First-principles data

Task: estimate the DFT (PBE) result for Ta3NbAsP3 in Cm.
Answer: E_mix (ref. Nb4AsP3 and Ta4AsP3, both Cm) 0.261 meV per atom